crystal; space group; system; expt.; functional; remark; result
lanthanum iron cobalt oxide La2FeCoO6; R-3; -; -; DFT-r2SCAN; -; largest atomic spin magnetic moment 3.933 μB
Ni8Ag intermetallic; I4/mmm; -; -; mBEEF; doubtful: it includes the strain energy of another functional's geometry; formation energy per atom 0.11 eV/atom
B2 CoGa; Pm-3m; -1.5% biaxial strain in the (111) plane; -; AM05; -; "density of states within about 0.2 eV of the Fermi energy 0.678 states/eV per atom; mean Fermi speed 2.721 10⁵ m/s; energy relative to the unstrained structure 6.668 meV/atom; average in-plane stress (tensile positive) -6.415 GPa"
hafnium zirconium tin selenide HfZrSnSe6; P312; -; -; r2SCAN+rVV10; -; "stiffness matrix element C33 31.82 GPa; stiffness matrix element C44 8.33 GPa; Poisson's ratio (Hill) 0.253"
tetragonal tungsten(VI) oxide; P4/ncc; +2.4% [100] uniaxial strain; unstrained WO3 (P21/c): electron mass 0.9 m_e (298 K, approximate value); DFT-PBEsol; doubtful; m_e* 0.24 m₀
potassium lead tantalum oxide KPbTa2O6; Fm-3m; -; -; rSCAN; -; calculated electronic band gap 0.00 eV
barium strontium oxide BaSrO4; C2/m; at 16 GPa; -; SevenNet-0 (machine-learned potential); -; average volume per atom 13.7 A^3/atom
Cd7BeS6Se2; P3m1; ε_biax = +2% in the (11-20) plane; -; MACE-MPA-0 (machine-learned potential); -; average volume per atom 26.1 A^3/atom
Hf3IrAu2Al3; P-62m; at 12 GPa; -; LDA+SOC; -; density of states within about 0.2 eV of the Fermi energy 0.505 states/eV per atom
Ca2ZrTiO6; P4/mmm; -; -; DFT (LDA); -; calculated direct band gap 1.836 eV
ZnCoC4N4Se4; I-4; -; -; GW (G₀W₀@r2SCAN); -; calculated electronic band gap 3.62 eV
indium thallium fluoride InTlF6; P-3; -; -; DFT-HSE06; -; "calculated density 5.420 g/cc; mean nearest-neighbour distance 2.111 Å; lattice parameter a 5.567 Å; c lattice constant 14.84 Å"